According to r2SCAN molecular dynamics, the recoil ejection of N from the surface of TiN(111), with a full layer of O in the places of the next N (PKA: N with 6 N–Ti bonds to the surface, depth from topmost atom: 2.18 Å, E_PKA = 18.31 eV, direction: outward normal, cell: 0.93 nm², temperature: 0 K, one trajectory) has a restoring force on N at 3.46 fs of 8.15 eV/Å, a restoring force on N at 7.37 fs of 8.94 eV/Å, a restoring force on N at 11.29 fs of 4.30 eV/Å, a restoring force on N at 16.64 fs of 1.34 eV/Å, a restoring force on N at 22.4 fs of 4.60 eV/Å and a restoring force on N at 28.17 fs of 3.87 eV/Å.